First-principles data

HSE06 run on monoclinic Cs4AgAuBi2 (space group C2/m) (remark: doubtful: it includes the strain energy of another functional's geometry) finished: mixing energy relative to Cs2AuBi and Cs2AgBi in the Cmcm structure = 1.873 meV atom⁻¹